Calculated properties

According to TASK, interstitial Si near the interface of Si4O5N2 on Si(001) (4.4 Å into the amorphous Si4O5N2 from interface 1, bonded to 1 N + 1 O at charge +2, bonded to 1 H + 1 N + 1 O + 1 Si at charge 0) (remark: one site in one model; one charge is only metastable; the same calculation in HSE06 missed its lab check) has an ε(+2/+1) − E_VBM, Si of -0.56 eV.

At the HISS level, H interstitial near the Si(111) interface with SiO2 (0.1 Å into the amorphous SiO2 from interface 1, bonded to 2 Si at charge +1, bonded to 1 Si at charge -1) (remark: one site in one model; a metastable level in HSE06; the same calculation in HSE06 missed its lab check) shows an ε(+1/0) − E_VBM, Si of 0.87 eV and an ε(0/-1) − E_VBM, Si of 1.02 eV.

At the DFT-r2SCAN level, an N vacancy decorated with 2 H atoms in the interfacial region of Si2N2O on Si(001) (0.2 Å into the Si from interface 1) (remark: one site in one model; one charge is only metastable; the same calculation in HSE06 missed its lab check) shows an ε(0/-1) − E_VBM, Si of 0.77 eV.

According to HISS, vacant O site near the junction of HfSiO4 with the (001) surface of Si (1.2 Å into the amorphous HfSiO4 from interface 2, the lower (001) face of Si against HfSiO4, at a site bonded to 1 Hf + 1 Si) (remark: one site in one model; a metastable level in HSE06; not converged with the cell's size; a lower structure may be missing; the same calculation in HSE06 missed its lab check) has an ε(+2/+1) − E_VBM, Si of 0.08 eV.